DFT results

Within HSE12, Bi5SbSe3Te6 (Cm) is found to have a conduction-band effective mass of 0.13 m_0.
HfSnPtSe6 (R3) was studied in r2SCAN+rVV10, where its conduction-band effective mass equals 1.21 m_0.
AgGaP2S6 (C2) was studied in mTASK, where its conduction-band effective mass equals 0.69 m_0.
Rb3TcO4 (I-42m) was studied in vdW-DF2, where its conduction-band effective mass equals 1.44 m_0.